First-principles data

| crystal | symmetry | system | functional | remark | principal ⁶⁷Zn hyperfine value (smallest in size) [MHz] | principal ⁶⁷Zn hyperfine value (middle in size) [MHz] | principal ⁶⁷Zn hyperfine value (largest in size) [MHz] |
|---|---|---|---|---|---|---|---|
| B4 ZnO | - | N-for-O substitution, charge +2, spin 1/2, about Cs symmetry, nucleus: Zn with 4 O at 1.92 to 2.00 Å, 2.68 Å from the atom with the most spin | hybrid DFT (HSE06) | this charge is never the stable one; the isotropic part lacks core polarization | -4.82 | -5.12 | -6.27 |
| InGaZnO4 | P2/m | Ga on Zn's site next to a vacancy of In, Ga and Zn ordered in rows, charge -1, spin 1/2, on the In site with 6 O at a mean 2.19 Å, about Cs symmetry, nucleus: Zn with 5 O at 1.96 to 2.22 Å, 2.02 Å from the atom with the most spin | hybrid DFT (HSE06) | the isotropic part lacks core polarization | -13.4 | -18.9 | -19.2 |